First-principles data

r2SCAN gives YScAu4 (space group P4/mmm) a resistivity ρa at T = 300 K of 12 μΩ cm and a c-axis resistivity at 300 K of 12 μΩ cm.
HSE06 gives alpha-GeO8P2Sr an optical dielectric constant of 2.72, an index of refraction of 1.65, a birefringence Δn of 0.021, a sub-gap reflectivity R of 0.060 and an electronic polarisability of 12.8 Å³ per formula unit.
r2SCAN predicts that BaZnP2O7 (barium zinc diphosphate) (space group P-1, triclinic) (at T = 300 K) has a heat-carrier mean free path (median) of 12 nm, a median group velocity vg of the heat carriers of 2.4 km/s and a median phonon lifetime (heat-carrying modes) of 4.5 ps.
HSE06 predicts that n-type conduction in rocksalt terbium mononitride has a S (600 K, doping 1e+18 cm⁻³) of -513 uV/K, a S (600 K, doping 1e+19 cm⁻³) of -318 uV/K and a S (600 K, doping 1e+20 cm⁻³) of -140 uV/K.
r2SCAN+rVV10 predicts that BaTe4Y2 (space group Cmcm, orthorhombic) has an average phonon frequency of the Ba atoms of 79 cm⁻¹, an average phonon frequency of the Y atoms of 128 cm⁻¹ and an average phonon frequency of the Te atoms of 95 cm⁻¹.
HSE06+SOC predicts that n-type conduction in Cu2GeTe4Zn (space group I-4, tetragonal) has a S (600 K, doping 1e+18 cm⁻³) of -284 uV/K, a S (600 K, doping 1e+19 cm⁻³) of -281 uV/K, a S (600 K, doping 1e+20 cm⁻³) of -125 uV/K and a S (600 K, doping 1e+21 cm⁻³) of -60 uV/K.
r2SCAN+SOC gives Tl2Hg2PdCl8 (space group C2/m) (remark: The holes are so heavy that they may hop rather than move in bands, which the calculation assumes) an undoped electrical conductivity over relaxation time at 900 K of 0.00021 ×10¹⁸ per Ω m s.
r2SCAN gives Cs2Ti(IO3)6 (space group R-3) a phonon free energy at 50 K of 59 meV atom⁻¹, a phonon free energy at 100 K of 56 meV atom⁻¹, a phonon free energy at 200 K of 41 meV atom⁻¹, a phonon free energy at 298 K of 18 meV atom⁻¹, a phonon free energy at 600 K of -90 meV atom⁻¹ and a phonon free energy at 1000 K of -289 meV atom⁻¹.
r2SCAN+U predicts that FFeO3Te (space group P21/c, monoclinic) has an energy above the convex hull of 0.0 meV atom⁻¹, a ρ of 5.15 g cm⁻³ and a SOC-corrected formation energy of -1.672 eV/atom.
r2SCAN+U predicts that Mg5NiO6 (space group C2/m, monoclinic) has a cv at 298 K of 0.806 kJ/(kg K).
HSE06+SOC gives n-type conduction in S4Sn3 (space group R-3m, rhombohedral) a S (600 K, doping 1e+18 cm⁻³) of 8 uV/K, a S (600 K, doping 1e+19 cm⁻³) of 7 uV/K, a S (600 K, doping 1e+20 cm⁻³) of 6 uV/K and a S (600 K, doping 1e+21 cm⁻³) of -9 uV/K.
r2SCAN predicts that ordered Ba0.5Sr0.5V2N4 (space group P-31m, trigonal) has a static εr of 18.1.